Calculated properties

amorphous HfO$_2$ with 6.7 OH/nm², reaction O-H* + Hf(NMe2)4 → O-Hf(NMe2)3* + HNMe2 (Hf(NMe2)4 = tetrakis(dimethylamido)hafnium) at a full inhibitor layer of 1-hexyne (bound by BuCCH + OH* → C6H9* + H2O; 5.0 per nm²), at a gas pressure of 10 Pa, in a 1.19 nm² simulation cell by transition-state theory on rev-vdW-DF2//r2SCAN+rVV10 (remark: not checked against measurements; from a constrained structure, not a true saddle; one patch of a glass that a learned potential made; the final products' energy is unknown; with estimated vibrations) -> common logarithm of the net per-site reaction rate in s⁻¹ at 150 °C, competition from other reactions ignored -67.2, common logarithm of the net per-site reaction rate in s⁻¹ at 250 °C, competition from other reactions ignored -55.4, common logarithm of the net per-site reaction rate in s⁻¹ at 350 °C, competition from other reactions ignored -47.4